{"formula": "Ag₄CuNCl₂", "sg": "Immm", "xc": "r²SCAN+SOC", "cell volume per atom [Å^3/atom]": 20}
{"formula": "Cs₂MgCdAs₂", "sg": "P4̄m2", "xc": "DFT (PBEsol)", "cell volume per atom [Å^3/atom]": 30}